First-principles data

Crystal & Case & Functional & Remark & Upper bound on the rate constant as log10(k/s⁻¹), 300 °C, 100 Pa N2 \\
\hline
the gas-phase reaction Ir(MeCp)(chd) → IrH(chd) + cyclo[C(CH2)CHCHCHCH] & chd: 1,3-cyclohexadiene & transition-state theory on ωB97M-V//PBE0-D3(BJ) with Lindemann falloff & this method missed its lab check on main-group rates; the saddle lies below the separated products; a bond opens before this saddle, over an unknown barrier & -14.9 \\
the gas-phase reaction WO3 → WO2 + O & - & a collision-limit estimate on ωB97M(2)//PBE0-D3(BJ) with Lindemann falloff & not checked against measurements; the products need a change of spin & -40.3 \\
the gas-phase reaction CHICO → CHI + CO & - & a collision-limit estimate on ωB97M-V//PBE0-D3(BJ) with Lindemann falloff & not checked against measurements; a ground state's spin is unsure & -12.0 \\
the gas-phase reaction Al(N(CH3)2)2(CH3) → Al(N(CH3)2)(CH3) + N(CH3)2 & - & a collision-limit estimate on ωB97M(2)//PBE0-D3(BJ) with Lindemann falloff & not checked against measurements & -15.7 \\
the gas-phase reaction Al(CH3CH(CH2)CH3)2(CH3O) → Al(CH3CH(CH2)CH3)2 + CH3O & - & a collision-limit estimate on ωB97M(2)//PBE0-D3(BJ) with Lindemann falloff & not checked against measurements & -25.7 \\
gas-phase reaction AlCl2F → AlClF + Cl & - & a collision-limit estimate on PBE0-D3(BJ) with Lindemann falloff & not checked against measurements & -29.0 \\
gas-phase reaction Sc(Me-amd)Cp2 → Sc(Me-amd)Cp + Cp & Me-amd: N,N'-dimethylacetamidinate & a collision-limit estimate on ωB97M-V//PBE0-D3(BJ) with Lindemann falloff & not checked against measurements & -16.0 \\
gas-phase reaction SiI3CH3 → CH3 + SiI3 & - & a collision-limit estimate on r2SCAN-D4//PBE0-D3(BJ) with Lindemann falloff & not checked against measurements & -10.6 \\